r2SCAN+rVV10 run on C5H8O7P2S2 (C2/c) finished: average atomic basin volume of carbon from Bader analysis = 9.3 Å3, average atomic basin volume of hydrogen from Bader analysis = 3.2 Å3, average atomic basin volume of phosphorus from Bader analysis = 3.4 Å3, average atomic basin volume of oxygen from Bader analysis = 17.1 Å3, average atomic basin volume of sulfur from Bader analysis = 24.8 Å3
r2SCAN meta-GGA run on Ga4Au2Sr3 (C2/m) finished: bulk modulus B = 39 GPa
r2SCAN+U run on ScMnRbF6 (P312) finished: electric field gradient V_zz at Rb = -2.10 ×10²¹ V/m², asymmetry parameter of the electric field gradient at Rb = 0.00, Rb NQCC (absolute value) = 6.79 MHz, maximum rubidium nuclear quadrupole resonance (NQR) frequency = 3.40 MHz, electric field gradient V_zz at Mn = 1.62 ×10²¹ V/m², asymmetry parameter of the electric field gradient at Mn = 0.00
r2SCAN+U run on GaCoTeO6 (C2/c) finished: ΔE_hull = 108 meV/atom, mass density = 6.22 g/cm^3, ΔE_f with SOC = -1.359 eV/atom